Computed values

When a free-standing ZrO2 slab (parent phase: monoclinic P21/c, orientation: (100), cation layers: 6) (+1.5% equibiaxial strain, adsorbate-free) is calculated with HSE06 on r2SCAN+rVV10 geometries (remark: not checked against measurements; the k-mesh can miss a band edge), the average ionization potential of the two surfaces is 8.27 eV, the electron affinity averaged over both surfaces is 3.34 eV and the calculated bandgap energy (counting any surface states) is 4.92 eV.
When a Hf atom (bonded to 4 O, and to 2 N of the surface) of intact adsorbed Hf(OMe)4 on a-Si3N4 with 4.3 NH2/nm² and 4.3 NH/nm² (at a coverage of 0.86/nm²) is calculated with r2SCAN on r2SCAN+rVV10 geometries (remark: one small patch, and a learned potential made the glass; the surface is metastable, as it has a lower form), the ground-state Bader charge of Hf is 2.57 e, the Bader charge on Hf in the core-hole state, including the charge of the hole is 2.68 e and the change in adsorbate Bader electron population from the ground state to the core-hole state (overestimates electron transfer) is 0.31.